First-principles data

compound, space group, system, experiment, theory, remark, result
ZrSn3AsTe7, Cm, far pair, -, PBEsol, -, closest separation of the As atom pair 6.710 angstrom
Al₃Mg, Cmmm, "point defect Zn_Mg, 1 in 8", -, PBEsol, doubtful, density of states within about 0.4 eV of the Fermi energy 0.348 states/eV per atom
CaCO, I4mm, "(100) surface, 5.4 Å film", -, PBE+D3, -, work function φ 2.60 eV
BiLiCl₄, C2/m, "two-dimensional (2D) nanosheet, 3 layers", -, HSE06@PBE, -, theoretical minimum vertical band gap 4.020 eV
SnGeSi4, P3m1, -, -, HSE06@PBE, -, theoretical minimum vertical band gap 0.928 eV
Sb6SSe4Te4, Cm, "sheet, 2 layers", -, HSE06@PBE, doubtful, E_vac − E_VBM 5.40 eV
GaInBP₃, P3m1, -, -, PET-OMat-S (machine-learned potential), -, bulk modulus B0 80 GPa
2H-ZnSe, -, "(112̄0) surface, 8.0 Å film", ZnSe (F-43m): electron affinity = 4.09 eV (300 K), WC, -, E_vac − E_CBM 3.66 eV
PtSrSi, P2₁3, "point defect Va_Sr×, 24-atom cell", -, PBE, -, density of states within about 0.4 eV of the Fermi energy 0.353 states/eV per atom
Ta₅Si₃, Fmmm, -, -, r²SCAN, -, lattice parameter a 9.235 angstrom; lattice constant b 9.235 angstrom; unit-cell edge length c 11.87 angstrom
In2ScAlO6, R3, -, -, HSE06, -, theoretical E_gap 4.33 eV
ZnGeN₂, P3m1, "point defect Fe_Ge, 1 in 9", -, PBEsol, "doubtful: the moment doesn't fit the electron count, so bands are partly filled on this k-mesh", total magnetization of the cell 4.267 μ_B; maximum local spin moment 3.513 μ_B